formula; space group; case; theory; remark; result
MgLaCu2; Fm-3m; +2.4% biaxial strain in the (111) plane; DFT-HSE06; -; calculated band gap E_g 0.0 eV
Fe3Si4; I4/mmm; -; DFT-PBEsol; -; "electronic DOS in a window of about ±0.2 eV centered on the Fermi energy 0.316 states/eV per atom; DOS spin polarization near E_F 70.44 %; Hill shear modulus 78.97 GPa; Hill Young's modulus E_H 211.8 GPa; elastic constant C11 323.8 GPa; elastic constant C12 200.6 GPa"
ScAgCuMg; F-43m; -; DFT-PBEsol; -; lowest optical phonon frequency at Γ (imaginary shown as negative) 90.34 1/cm
YScV2O8; I-4; (001) in-plane biaxial strain of -0.75%; DFT-HSE06; -; calculated direct band gap 4.163 eV
Cd3Sb2S4Te2; R-3m; with the lattice vectors of Ca3Sb2S4Te2; r2SCAN+rVV10; without LO-TO splitting; maximum zone-center phonon frequency (no LO-TO splitting) 248 1/cm
Pt9Al2Sn; P-3m1; -; PET-OMat-S (machine-learned potential); -; "Hill shear modulus 71.63 GPa; Hill Young's modulus E_H 192.2 GPa; elastic constant C11 308.6 GPa; elastic constant C12 154.4 GPa; elastic constant C13 142.1 GPa; elastic constant C33 326.0 GPa"
BeCdSn2Sb3As; Cm; -; DFT-r2SCAN; -; "density 5.596 g/cm3; average nearest-neighbour interatomic distance 2.489 Å; lattice parameter along the a axis 8.834 Å; lattice parameter b 8.832 Å; cell parameter along the c axis 7.482 Å; angle β between the conventional lattice vectors a and c 125.7 °"
Cs3RbSe2; P-4m2; -; DFT-r2SCAN; -; formation energy per atom -1.3 eV/atom